DFT results

Q: What does DFT (PBEsol) give for a neutral Sn vacancy (site 1 of 3) in Ba2Au3Sn4Ge (P-4m2) (30-atom cell, from the pure elements)?
A: The formation enthalpy is 1.29 eV.

Q: What does DFT (PBEsol) give for a Se_Te center in Y4As3Te (P63/mmc, #194) (1/6 substitution)?
A: The average DOS within approximately ±0.4 eV of the Fermi level is 0.243 states/eV per atom.